DFT results

crystal & symmetry & system & theory & remark & γ$_{surf}$ [J m⁻²] & experiment \\
\hline
Y$_{3}$CTe & No. 63 & (0 2 1) face & r2SCAN & - & 0.90 & - \\
IrRh$_{8}$ & No. 139 & (3 0 1) face & r2SCAN & - & 2.30 & - \\
ZnCsI$_{3}$ & No. 36 & (1 3 0) face & r2SCAN+rVV10 & perhaps lowered by a distortion & 0.18 & - \\
AlZnPSe & No. 160 & (11-20) face & r2SCAN & - & 0.72 & - \\
Al$_{4}$ZnAs$_{4}$Se & No. 160 & (11-23) face & r2SCAN & may be polar & 0.90 & - \\
wurtsalt ZrZnN$_{2}$ & - & (10-13) face & r2SCAN+rVV10 & may be polar & 1.88 & - \\
Ag$_{6}$BaO$_{4}$ & No. 52 & (1 0 1) face & r2SCAN & - & 0.68 & - \\
InZn$_{2}$LiS$_{4}$ & No. 121 & (1 0 1) face & r2SCAN+rVV10 & - & 0.72 & - \\
Cd$_{2}$Na$_{7}$ & No. 164 & (10-12) face & r2SCAN+rVV10 & - & 0.34 & - \\
chalcopyrite SnMgAs$_{2}$ & - & (2 1 1) face & r2SCAN & - & 0.74 & - \\
half-Heusler PdMgSb & No. 216 & (2 1 1) face & PBEsol & - & 1.06 & - \\
Cd2Nb2O7 & Fd-3m & (111) surface & r2SCAN & may be polar & 1.75 & - \\
HgNi$_{2}$Tb$_{6}$ & No. 71 & (0 1 1) face, NM calculation & r2SCAN & - & 1.15 & - \\
In$_{3}$AsS$_{3}$ & No. 8 & (1 1 -3) face & r2SCAN+rVV10 & - & 0.62 & - \\
antiperovskite TlTi$_{3}$N & - & (1 1 1) face & PBEsol & - & 2.01 & - \\
magnesium metastannate & No. 62 & (1 2 1) face & r2SCAN & - & 1.56 & - \\
Au$_{6}$Ca$_{2}$Si$_{3}$ & No. 189 & (10-10) face & r2SCAN & - & 0.87 & - \\
coesite (silica) & No. 15 & (0 1 0) face, alternative termination & r2SCAN & may be polar & 2.57 & SiO2 (phase not stated): mean surface energy 0.287 J/m² (surface free energy in vacuo) \\
Zn$_{2}$PbSiN$_{4}$ & No. 31 & (1 0 0) face & r2SCAN & may be polar & 1.30 & - \\
cobalt & No. 229 & (2 1 1) face & r2SCAN & - & 2.73 & Co (Fm-3m): mean surface energy 2.282 J/m² (high temperature, near melting point) \\
V-phase Ni$_{4}$Nb$_{4}$Si$_{7}$ & - & (5 0 1) face, NM calculation & r2SCAN & - & 2.14 & - \\
Al$_{2}$TeS$_{2}$ & No. 109 & (1 0 1) face & r2SCAN+rVV10 & may be polar & 0.87 & - \\
CuCdVO4 & Cmcm & (112) surface & r2SCAN+U & - & 0.72 & - \\
TiZn$_{2}$ON$_{2}$ & No. 36 & (1 1 1) face & r2SCAN & - & 1.47 & - \\